DFT results

## CaCO3 (Pnma), +2% biaxial strain in the (010) plane
DFT-PBE results
longest distance from C to its first shell of neighbours: 1.303 Å
strain normal to the (010) plane: -1.410 %

## Sn2CSe6 (C222)
DFT-PBE results
longest distance from C to its first shell of neighbours: 2.010 Å

## Si6Ge3CSn2 (P1, #1), +2% equibiaxial strain in (010)
DFT-PBEsol results
longest distance from C to its first shell of neighbours: 2.090 Å
strain normal to the (010) plane: -1.470 %

## Si2C3 (Imma, #74), at a pressure of 6 GPa
DFT-PBEsol results
longest distance from C to its first shell of neighbours: 1.713 Å
change in volume: -2.601 %